Calculated properties

MACE-MPA-0 (machine-learned potential) run on trigonal PbGe7 in #156 finished: wavenumber of the lowest-lying optical phonon at the Brillouin zone centre (negative if imaginary) = 36.13 cm^-1
PET-OMAD-S (machine-learned potential) run on ZrSi5C6 in P3m1 finished: wavenumber of the lowest-lying optical phonon at the Brillouin zone centre (negative if imaginary) = 31.36 cm^-1
GGA-PBEsol run on cubic LaLi2In in #225 finished: wavenumber of the lowest-lying optical phonon at the Brillouin zone centre (negative if imaginary) = 93.70 cm^-1
PET-OMat-S (machine-learned potential) run on KEuPd5Ag5 in Cmm2 finished: wavenumber of the lowest-lying optical phonon at the Brillouin zone centre (negative if imaginary) = 33.58 cm^-1
GGA-PBE run on MoSeTe, ultrathin sheet, -1.5% uniaxial strain along the shortest lattice vector finished: wavenumber of the lowest-lying optical phonon at the Brillouin zone centre (negative if imaginary) = 133.3 cm^-1
SevenNet-0 (machine-learned potential) run on HfZrRe2Si2 in P-62m finished: wavenumber of the lowest-lying optical phonon at the Brillouin zone centre (negative if imaginary) = 58.02 cm^-1
MACE-MPA-0 (machine-learned potential) run on monoclinic Te2SnO6 in #14 finished: wavenumber of the lowest-lying optical phonon at the Brillouin zone centre (negative if imaginary) = 48.00 cm^-1
MACE-MPA-0 (machine-learned potential) run on monoclinic InLiS in #12 finished: wavenumber of the lowest-lying optical phonon at the Brillouin zone centre (negative if imaginary) = -160.8 cm^-1
DFT-LDA run on MoSe2, sheet, +2.4% uniaxial strain in its plane, at right angles to a shortest lattice vector, other dimensions held finished: wavenumber of the lowest-lying optical phonon at the Brillouin zone centre (negative if imaginary) = 168.7 cm^-1
r2SCAN meta-GGA run on TiNbRu2 in P4/mmm, -2.25% uniaxial strain along [110], other dimensions held finished: wavenumber of the lowest-lying optical phonon at the Brillouin zone centre (negative if imaginary) = 144.0 cm^-1
DFT-LDA run on trigonal copper indium telluride (CuInTe2) in #156 finished: wavenumber of the lowest-lying optical phonon at the Brillouin zone centre (negative if imaginary) = 27.28 cm^-1
GGA-PBEsol run on SnO2 in P42/nmc, on the lattice of ZrO2 finished: wavenumber of the lowest-lying optical phonon at the Brillouin zone centre (negative if imaginary) = -84.40 cm^-1
DFT-LDA run on cubic Zr3Tl in #223 finished: wavenumber of the lowest-lying optical phonon at the Brillouin zone centre (negative if imaginary) = 76.19 cm^-1
MACE-MPA-0 (machine-learned potential) run on orthorhombic ordered MoS1.5Te0.5 in #46 finished: wavenumber of the lowest-lying optical phonon at the Brillouin zone centre (negative if imaginary) = -31.85 cm^-1
PET-OMat-S (machine-learned potential) run on Ga2AlNSb2 in P3m1 finished: wavenumber of the lowest-lying optical phonon at the Brillouin zone centre (negative if imaginary) = 20.55 cm^-1
PET-OMat-S (machine-learned potential) run on orthorhombic YScAlN3 in #44 finished: wavenumber of the lowest-lying optical phonon at the Brillouin zone centre (negative if imaginary) = -227.8 cm^-1
WC run on hexagonal ordered Hg0.5Zn0.5S in #186, +2.4% strain applied along the [11-20] axis finished: wavenumber of the lowest-lying optical phonon at the Brillouin zone centre (negative if imaginary) = 20.47 cm^-1
SevenNet-0 (machine-learned potential) run on tetragonal NbRuCoAl in #99, +2% strain applied along the [001] axis (remark: doubtful: it relaxed to a cell whose proportions differ from the given one's by over 8%) finished: wavenumber of the lowest-lying optical phonon at the Brillouin zone centre (negative if imaginary) = 87.78 cm^-1
MACE-MPA-0 (machine-learned potential) run on orthorhombic ordered Mg0.25Zn0.5Hg0.25Se in #25, (001) biaxial strain, ε = -0.5% finished: wavenumber of the lowest-lying optical phonon at the Brillouin zone centre (negative if imaginary) = 28.63 cm^-1
GGA-PBE run on trigonal cesium scandium molybdate (CsScMo2O8) in #164 finished: wavenumber of the lowest-lying optical phonon at the Brillouin zone centre (negative if imaginary) = 36.33 cm^-1
GGA-PBE run on MoS2, sheet, +0.5% uniaxial strain along a shortest lattice vector finished: wavenumber of the lowest-lying optical phonon at the Brillouin zone centre (negative if imaginary) = 275.6 cm^-1
GGA-PBE run on ZnSe in P63mc, on the lattice of ZnS finished: wavenumber of the lowest-lying optical phonon at the Brillouin zone centre (negative if imaginary) = 27.45 cm^-1
MACE-MPA-0+D3(BJ) (machine-learned potential) run on rhombohedral BiSbSe2Te in #160 finished: wavenumber of the lowest-lying optical phonon at the Brillouin zone centre (negative if imaginary) = 50.10 cm^-1
PET-OMat-S (machine-learned potential) run on cubic PtAsCu6 in #225 finished: wavenumber of the lowest-lying optical phonon at the Brillouin zone centre (negative if imaginary) = 83.28 cm^-1
DFT-LDA run on L12 Ag3Au in Pm-3m finished: wavenumber of the lowest-lying optical phonon at the Brillouin zone centre (negative if imaginary) = 110.2 cm^-1
GGA-PBEsol run on PbO, sheet finished: wavenumber of the lowest-lying optical phonon at the Brillouin zone centre (negative if imaginary) = 79.58 cm^-1
revPBE+D3(BJ) run on cubic barium hexaboride (BaB6) in #221, (111) biaxial strain, ε = +3% finished: wavenumber of the lowest-lying optical phonon at the Brillouin zone centre (negative if imaginary) = 168.8 cm^-1
PBEsol+D3(BJ) run on wurtzite zinc sulfide finished: wavenumber of the lowest-lying optical phonon at the Brillouin zone centre (negative if imaginary) = 65.98 cm^-1
r2SCAN meta-GGA run on trigonal ordered Ga0.75Al0.25As in #156, +3.6% strain along [0001], no Poisson relaxation finished: wavenumber of the lowest-lying optical phonon at the Brillouin zone centre (negative if imaginary) = 58.40 cm^-1
GGA-PBEsol run on cubic YAu2Tl in #225 finished: wavenumber of the lowest-lying optical phonon at the Brillouin zone centre (negative if imaginary) = 70.00 cm^-1
PET-OMat-S (machine-learned potential) run on hexagonal ordered Sn1.5Si1.5P4 in #174 finished: wavenumber of the lowest-lying optical phonon at the Brillouin zone centre (negative if imaginary) = -104.4 cm^-1
GGA-PBE run on perovskite potassium tantalate, (111) biaxial strain, ε = +0.8% finished: wavenumber of the lowest-lying optical phonon at the Brillouin zone centre (negative if imaginary) = -119.9 cm^-1